Calculated properties

## Sc₃SbBi₂ (P-3m1)
HSE06 hybrid DFT results
C33: 102.2 GPa
C44: 49.18 GPa
Poisson's ratio νH in the Hill approximation: 0.264
longitudinal sound speed in the polycrystalline material: 4.062 km s⁻¹
vt (polycrystal): 2.299 km s⁻¹
elastic Debye temperature θD: 255.7 K